DFT results

TaCu2RbSe4 (#40); r2SCAN and r2SCAN+rVV10; refractive indices for light polarised (along a): 2.303; refractive indices for light polarised (along b): 2.235; refractive indices for light polarised (along c): 2.457
TeSe3O (#1); r2SCAN and r2SCAN+rVV10; refractive indices for light polarised (at θ = 77° from z and φ = 15° from x): 2.595; refractive indices for light polarised (at θ = 87° from z and φ = −76° from x): 2.990; refractive indices for light polarised (at θ = 13° from z and φ = −179° from x): 3.234